Simulation summary

[rev-vdW-DF2] Ni_6/α-Al2O3(0001) (clean surface), unreacted with the surface (remark: the same calculation in r2SCAN+rVV10 missed its lab check; the flat form isn't level): energy of the heaped or upright form less the flat-lying form = 0.48 eV
[rev-vdW-DF2] cluster of 3 Pt atoms on the bare monoclinic HfO2(-111) surface, unreacted with the surface (remark: the same calculation in r2SCAN+rVV10 missed its lab check): energy of the heaped or upright form less the flat-lying form = -0.43 eV
[r2SCAN+rVV10] Al5 cluster adsorbed on graphene, unreacted with the surface (remark: this method missed its lab check; a larger cell may hold a lower, longer shape): energy of the heaped or upright form less the flat-lying form = 0.14 eV
[RPBE] Ni6 cluster on Rh(111), unreacted with the surface (remark: the same calculation in r2SCAN+rVV10 missed its lab check; the program warned about an electronic state): energy of the heaped or upright form less the flat-lying form = 0.87 eV
[r2SCAN+rVV10] 3-atom molybdenum cluster supported on monolayer HfS2 in the 1T phase, unreacted with the surface (remark: this method missed its lab check; rests on an intact structure that is metastable against reacting with the surface): energy of the heaped or upright form less the flat-lying form = -0.35 eV
[r2SCAN+rVV10] a 6-atom Cu cluster on bare monoclinic ZrO2(-111), unreacted with the surface (remark: this method missed its lab check): energy of the heaped or upright form less the flat-lying form = 0.52 eV
[r2SCAN+rVV10] Ta_6 cluster on α-cristobalite SiO2(101) with 4.9 single silanols per nm², unreacted with the surface (remark: this method missed its lab check; may include a change of the surface itself; rests on an intact structure that is metastable against reacting with the surface; the flat form isn't level): energy of the heaped or upright form less the flat-lying form = -3.95 eV
[r2SCAN+rVV10] 5-atom W cluster on bare WC(0001), ending in W, unreacted with the surface (remark: this method missed its lab check): energy of the heaped or upright form less the flat-lying form = 1.09 eV